Calculated properties

1. w-AlN, W dopant on an Al site (W_{Al}), charge -1, spin 2, about Cs symmetry, nucleus: Al with 4 N at 1.85 to 1.91 Å, 2.92 Å from the atom with the most spin, mean of 2 alike: HSE06 (remark: sensitive to the k-mesh; the isotropic part lacks core polarization) smallest-magnitude principal value of the ²⁷Al hyperfine tensor 2.23 MHz, intermediate-magnitude principal value of the ²⁷Al hyperfine tensor 4.02 MHz, largest-magnitude principal value of the ²⁷Al hyperfine tensor 6.48 MHz